Be3 S2 Se2 Zn1 (R3m) (-4.5% biaxial (0001) strain at constant perpendicular cell length) was studied in DFT (PBEsol) (remark: without LO-TO splitting), where its ω_max(Γ) equals 665 cm-1.
Within r2SCAN+rVV10, S2 Se2 Sn1 V1 (P3̄m1) is found to have a net spin moment of 0.17 μ_B/atom.
Within r2SCAN+rVV10+SOC, Al4 As3 In2 N3 (P3m1) (in the unit cell of Ga₂Al₄N₃As₃) is found to have a computed band-gap energy of 0.00 eV.
O1 Sc1 Se2 Y1 (P4/nmm) was studied in MACE-MPA-0 (machine-learned potential), where its elastic stiffness constant C44 equals 23.47 GPa, its polycrystalline Poisson's ratio ν (Hill average) equals 0.288, its longitudinal acoustic velocity (polycrystalline average) equals 4.951 km s⁻¹, its speed of sound (shear waves, polycrystal) equals 2.703 km s⁻¹ and its Debye temperature (elastic) equals 326.1 K.